Calculated properties

formula  symmetry  theory  formation energy [eV per atom]
TmFe6Sn6  P6/mmm  PBE  -0.10